Calculated properties

Crystal	Space group	Case	Theory	Remark	Result
Co$_{2}$NbZn	#225	(001) in-plane biaxial strain of +2.4%, no out-of-plane cell relaxation	optB88-vdW	-	density of states within about 0.2 eV of the Fermi energy 0.671 states/eV per atom; mean Fermi velocity ⟨v$_{F}$⟩ 2.253 10⁵ m/s; DOS spin polarization near E$_{F}$ 56.52 %; max. atomic spin moment m$_{s}$ 0.550 Bohr magnetons
HfZrCS	P-6m2	-	rSCAN	-	density of states within about 0.2 eV of the Fermi energy 0.188 states/eV per atom
GaLaRh	#12	using the LaCuGa cell parameters	HSE06	-	density of states within about 0.2 eV of the Fermi energy 0.587 states/eV per atom
CuNiSi$_{2}$Ta	#119	-	HISS	-	density of states within about 0.2 eV of the Fermi energy 0.143 states/eV per atom
Sc3CoAl3Ge2	P-62m	+1.5% biaxial strain in the (10-10) plane	PBEsol	-	density of states within about 0.2 eV of the Fermi energy 0.322 states/eV per atom; total energy per atom referenced to zero strain 5.412 meV/atom; mean in-plane normal stress in the tension-positive convention 3.380 GPa
ordered Zr$_{0.25}$Ti$_{0.75}$N	#139	-	HSE06	-	density of states within about 0.2 eV of the Fermi energy 0.335 states/eV per atom
Ru$_{2}$VZn	#123	-1.5% [110] uniaxial strain	HSE06	-	density of states within about 0.2 eV of the Fermi energy 0.463 states/eV per atom; mean Fermi velocity ⟨v$_{F}$⟩ 4.772 10⁵ m/s; total energy per atom referenced to zero strain 2.999 meV/atom; longitudinal stress in uniaxial tension (+) or compression (−) -4.844 GPa
MoRh	P21/m	on the lattice of TaRh	optB86b-vdW	-	density of states within about 0.2 eV of the Fermi energy 0.911 states/eV per atom; mean Fermi velocity ⟨v$_{F}$⟩ 4.254 10⁵ m/s
BaLaO$_{5}$Zr$_{2}$	#123	-	r2SCAN+D3(BJ)-ATM	-	density of states within about 0.2 eV of the Fermi energy 0.202 states/eV per atom
GaIn$_{2}$Te$_{3}$	#164	(0001) in-plane biaxial strain of +2%, no out-of-plane cell relaxation	LDA	-	density of states within about 0.2 eV of the Fermi energy 0.413 states/eV per atom
Nb$_{5}$V$_{2}$	#166	-	r²SCAN	-	density of states within about 0.2 eV of the Fermi energy 1.452 states/eV per atom
Zr2InN	P63/mmc	+1.5% uniaxial strain along [0001], other dimensions held	WC	-	density of states within about 0.2 eV of the Fermi energy 0.410 states/eV per atom
B$_{2}$Co$_{2}$La	#139	external pressure of 12 GPa	LDA	-	density of states within about 0.2 eV of the Fermi energy 0.399 states/eV per atom
IrNiSnTi	#119	-	r²SCAN	doubtful: the average over energy may be far from the value at the Fermi level itself, and can even change the other way	density of states within about 0.2 eV of the Fermi energy 0.160 states/eV per atom; mean Fermi velocity ⟨v$_{F}$⟩ 2.725 10⁵ m/s; DOS spin polarization near E$_{F}$ -13.06 %
IrP$_{2}$Y	#119	using the YNiP$_{2}$ cell parameters	HSE06	-	density of states within about 0.2 eV of the Fermi energy 0.371 states/eV per atom; mean Fermi velocity ⟨v$_{F}$⟩ 5.592 10⁵ m/s
Ti2ZnPb	P4/mmm	-	PBEsol	-	density of states within about 0.2 eV of the Fermi energy 0.789 states/eV per atom; mean Fermi velocity ⟨v$_{F}$⟩ 3.577 10⁵ m/s; Hill shear modulus 60.71 GPa; Young's modulus E in the Hill approximation 154.0 GPa; elastic modulus C$_{11}$ 159.3 GPa; elastic modulus C$_{12}$ 79.87 GPa